First-principles data

Pd8Ga (space group I4/mmm) was studied in PBEsol+DMFT, where its highest long-lived on-site d-electron moment in the paramagnetic (PM) phase equals 0.078 μ_B, its largest equal-time local magnetic moment of any d shell equals 0.710 μ_B and its mass enhancement factor equals 1.155. rhombohedral Mg2Zn3O5 (space group R3m, No. 160) was studied in MACE-MPA-0 (machine-learned potential), where its bulk modulus B equals 125 GPa.